| Compound | Symmetry | System | Method | Remark | Result |
|---|---|---|---|---|---|
| RuIr₃O₈ | Immm, orthorhombic | dilute Co impurity | DFT-r2SCAN | it replaces Ru | dissolution enthalpy under solute-saturated conditions 0.36 eV; solute misfit volume -5.3 Å³ per solute atom |
| diamond (C) | - | substitutional As atom adjacent to a substitutional Sn atom | DFT-HSE06 | As_C–Sn_C(0) may not be converged; As_C–Sn_C(-1) may not be converged; at or just beyond a band edge in HSE06 | transition level ε(0/-) measured from the VBM 5.30 eV; transition level ε(0/-) measured down from the CBM 0.01 eV |
| Au(O₂)F | C222₁, orthorhombic | - | r²SCAN+rVV10 | - | calculated direct band gap 1.43 eV; calculated band gap with SOC 0.95 eV |
| Ti4VRh3 | I4/mmm | (101) surface, ending in Ti over Rh and Ti and, on the other side, ending in Rh over Ti and V | DFT-r2SCAN | - | average surface energy 2.48 J/m²; azimuthally averaged mean surface stress (tensile > 0) 1.7 N/m |
| Ba₂CaTeO₆ | Fm-3m, cubic | N substituting for O, in the growth regime where the defect forms most readily | r²SCAN with HSE06 band edges | - | ΔH_f (E_F = E_VBM + E_g/2) 3.39 eV |
| Cr5Ge3 | I4/mcm | dilute Ir solute | DFT-r2SCAN | it replaces Ge | dissolution enthalpy under solute-saturated conditions -0.41 eV; solute misfit volume -0.3 Å³ per solute atom |
| La2ScAlO6 | P21/c | La on Sc's site | DFT-HSE06 | - | transition level ε(2+/+) measured from the VBM 0.11 eV; transition level ε(2+/+) measured down from the CBM 5.79 eV; transition level ε(+/0) measured from the VBM 0.51 eV; transition level ε(+/0) measured down from the CBM 5.40 eV |
| Ti₅CuSb₂(110) surface | I4/mcm, tetragonal | Ti₂Sb₂-terminated, with 2 Ti beneath | DFT-r2SCAN | - | electron work function 3.98 eV |
| YBO₂Te(110) surface | Cmc2₁, orthorhombic | Te-terminated, with Y beneath, from the bulk band edges | DFT-r2SCAN | - | CBM depth below vacuum 3.28 eV |
| MgCd7Te8 | F-43m | (110) surface, ending in MgCd3Te4 over Cd4Te4 and, on the other side, ending in Cd4Te4 over MgCd3Te4 | r²SCAN+rVV10 | - | average surface energy 0.39 J/m²; azimuthally averaged mean surface stress (tensile > 0) 0.3 N/m |
| monoclinic ZrO₂ | P2₁/c, monoclinic | Cl substituting for O adjacent to an O interstitial | PBE0 | Cl_O–O_i(+5) has rearranged away from the named sites; the host may rearrange around Cl_O–O_i(+5); Cl_O–O_i(+5) may not be converged; the host may rearrange around Cl_O(+3) | binding energy (Cl_O³⁺ + Oᵢ²⁺ ⇌ (Cl_O–Oᵢ)⁵⁺, positive means attraction) 0.03 eV |
| Sr3YCoO6 | R-3c | (11-20) surface, ending in 2 Sr over 2 O | r²SCAN+U | - | direction-averaged surface stress (tensile positive) 0.9 N/m |
| Sr₃Si₀.₃₇₅Ge₀.₆₂₅O | Pnma, orthorhombic | statistically disordered mixed crystal | r²SCAN+rVV10 | - | volume per atom 25.4 Å³/atom |
| BiSb7Te12 | C2/m | - | r²SCAN+rVV10 | - | calculated electronic band gap 0.32 eV |
| HfZrO₄ | Pc, monoclinic | Sr substituting for Hf adjacent to the H interstitial, alloy with ordered site occupancy | PBE0 | - | binding energy (Sr_Hf²⁻ + Hᵢ⁺ ⇌ (Sr_Hf–Hᵢ)⁻, positive means attraction) 0.48 eV; binding energy (Sr_Hf²⁻ + Hᵢ⁻ ⇌ (Sr_Hf–Hᵢ)³⁻, positive means attraction) 0.39 eV |
| NbAs | I4₁md, tetragonal | dilute In impurity | DFT-r2SCAN | it replaces As | dissolution enthalpy under solute-saturated conditions 2.13 eV; solute misfit volume 7.8 Å³ per solute atom |
| ZnVP₂O₇(010) surface | P2₁/c, monoclinic | Zn-terminated, with V beneath, from the bulk band edges | DFT-HSE06 | - | valence band maximum below the vacuum level 4.82 eV |
| BiMg₂O₂(PO₄) | Pnma, orthorhombic | Mg-on-Bi antisite defect | r²SCAN with HSE06 band edges | - | number of unpaired spins in charge state +1 0.00; number of unpaired spins in charge state 0 1; number of unpaired spins in charge state -1 0.00 |
| Mn₃PdN antiperovskite(111) surface | - | N-terminated, with Mn₃Pd beneath | DFT-r2SCAN | - | electron work function 5.07 eV |
| stannite-type Cu₂CdSnTe₄(001) surface | - | terminated by half a layer of Cu, with 2 Te beneath | r²SCAN+rVV10 | - | direction-averaged surface stress (tensile positive) 0.1 N/m |
| RhSbSe4 | C2/m | - | DFT-HSE06 | - | calculated electronic band gap of a single layer 1.23 eV |
| zinc-blende GaAs | - | B substituting for Ga adjacent to an As-site vacancy | DFT-HSE06 | the host may rearrange around B_Ga–v_As(-1); B_Ga–v_As can rearrange into a lower defect | transition level ε(+/-) measured from the VBM 0.96 eV; transition level ε(+/-) measured down from the CBM 0.39 eV |
| wurtzite InN | P6₃mc, hexagonal | N-site vacancy, in equilibrium with the competing phases the host would decompose into | r²SCAN with HSE06 band edges | further charges may be stable | ΔE_f(q = +1) with the Fermi energy at the VBM -0.07 eV; ΔE_f(q = 0) with the Fermi energy at the VBM 0.60 eV |
| U2O2Te | I4/mmm | (101) surface, ending in half a plane of Te over O | DFT-r2SCAN | - | outward relaxation of surface Te atoms relative to the slab center -0.22 Å |
| Ga₃AlP₄ | P-43m, cubic | H interstitial | DFT-HSE06 | - | transition level ε(+/-) measured from the VBM 1.35 eV; transition level ε(+/-) measured down from the CBM 0.94 eV |
| Ag₂Cr₂O₇(10-1) surface | P-1, triclinic | O-terminated, with O and CrO beneath, from the bulk band edges | DFT-HSE06 | - | valence band maximum below the vacuum level 8.17 eV |
| tetragonal Al₂S₃(110) surface | - | terminated by half a layer of Al₃S₆, with Al beneath, from the bulk band edges | DFT-HSE06 | - | CBM depth below vacuum 4.31 eV |
| 3R-MoTe2 | R3m | Re on Mo's site, in the growth that favours it most | r²SCAN+rVV10 with HSE06 band edges | - | ΔH_f (E_F = E_VBM + E_g/2) 0.79 eV |
| TlBiTe2 | R-3m | interstitial H, in the growth that favours it most | r²SCAN+rVV10 with HSE06 band edges | - | ΔH_f (E_F = E_VBM + E_g/2) 1.68 eV |
| SrPtGe₃(101) surface | I4mm, tetragonal | terminated by half a layer of Sr, with Ge beneath | DFT-r2SCAN | - | average surface energy 0.89 J/m²; azimuthally averaged mean surface stress (tensile > 0) 1.3 N/m |
| Ca₃AlN₃ | P2₁/c, monoclinic | N-site vacancy, crystallographic site 4e, x/a = 0.34, y/b = 0.07, z/c = 0.68 | DD-RSH-CAM | - | transition level ε(0/-) measured from the VBM 3.83 eV; transition level ε(0/-) measured down from the CBM 0.21 eV |
| Zn₂TeSe | P3m1, trigonal | neutral Zn-site vacancy, 1b position, (x, y, z) = (1/3, 2/3, 0.47), Zn-rich chemical potential | r²SCAN+rVV10 | - | unrelaxed formation energy E_f 2.66 eV; change in total magnetization 0.0 μ_B |